First-principles data

trigonal Ni₇O₈ in P3̄m1 was studied in r2SCAN+U, where its D_calc equals 6.30 g/cc, its E_hull (compound itself excluded from the hull) equals 51 meV atom⁻¹ and its DOS at E_F equals 0.13 per eV per atom. Within r2SCAN+rVV10, Mn3C6N8S3 in P-6 is found to have a D_calc of 2.56 g/cc, an E_hull (compound itself excluded from the hull) of 327 meV atom⁻¹ and a cohesive energy per atom of 5.23 eV per atom.